DFT results

At the HSE06 level, YNa2SbTe4 [P2/m] shows a calculated lowest direct bandgap of 1.702 eV. According to GFN1-xTB (tight binding), Mo2WS2Se4 [Cm] (+2.4% uniaxial strain along [010], other dimensions held) has a wavenumber of the lowest-lying optical phonon at the Brillouin zone centre (negative if imaginary) of 77.58 1/cm. According to GGA-PBEsol, In2S2Se [I41md] has a volume per atom of 30 Å³/atom. At the r²SCAN level, Cr5Mn [Cmmm] (remark: doubtful: the cells may be in different spin or electronic states, so their differences needn't come from the stated change) shows a highest Γ-point phonon frequency of the simulation cell of 292.7 1/cm.